* strontium titanium vanadium nitride Sr2TiVN4 (P4mm, tetragonal): r²SCAN theoretical Eg (direct) 0.69 eV, theoretical SOC-corrected band gap 0.23 eV
* Cu2B2O5 (P-1): r2SCAN+U theoretical Eg (direct) 2.36 eV
* Hf2ZrO6 (P42/mnm): HSE theoretical Eg (direct) 5.52 eV, ρ 7.94 g cm⁻³, E_compound − E_competing phases 39 meV/atom
* scandium tin oxide Sc2Sn2O5 (R-3m, rhombohedral): r2SCAN+rVV10 theoretical Eg (direct) 2.16 eV
* cobalt hafnium niobium nitride Co2Hf2NbN5 (P1, triclinic): r²SCAN theoretical Eg (direct) 0.59 eV
* cobalt vanadium oxide Co2VO5 (Cc, monoclinic): r2SCAN+U theoretical Eg (direct) 0.92 eV
* indium tungsten oxide In3WO6 (R-3, rhombohedral): r2SCAN+U theoretical Eg (direct) 0.30 eV
* zinc indium chromium sulfide Zn2InCrS5 (Pc, monoclinic): r2SCAN+rVV10 theoretical Eg (direct) 1.60 eV